DFT results

With r²SCAN, we obtain for ScMnB₄ (Pbam, #55) a 44 component of the elastic stiffness tensor in Voigt notation of 192 GPa, a 55 component of the elastic stiffness tensor in Voigt notation of 193 GPa and a 66 component of the elastic stiffness tensor in Voigt notation of 254 GPa.